DFT results

r2SCAN predicts that K₂Li₃AgV₂O₈ (space group No. 81) has a mixing enthalpy with respect to I4̄2m KAg₂VO₄ and I4̄2m KLi₂VO₄ of -2.658 meV per atom.